## CuPSe(001) surface (#62), t_film = 5.4 Å
HISS results
calculated energy gap: 0.0 eV

## Zr3Sn(111) surface (#221), t_film = 10.2 Å
HSE06 results
calculated energy gap: 0.0 eV
experiment: bulk Zr3Sn (A15, Pm-3n): band gap 0 eV (a metal, no gap)

## Ba2ScO4(100) surface (#139), t_film = 4.1 Å
HSE03 results
calculated energy gap: 0.0 eV

## Mg2LaPd (#63)
LDA results
calculated energy gap: 0.0 eV

## BaAu4As2 (C2/m)
HSE06 results
calculated energy gap: 0.0 eV

## copper germanium selenide(100) surface (#36), t_film = 17.5 Å
HSEsol results
calculated energy gap: 1.2 eV
experiment: bulk Cu2GeSe3 (monoclinic): band gap 0.78 eV

## CaRhGa3(100) surface (#107), t_film = 10.5 Å
HSE06 results
calculated energy gap: 0.0 eV

## FeCo3Ni3 (P63/m)
PBEsol results
calculated energy gap: 0.0 eV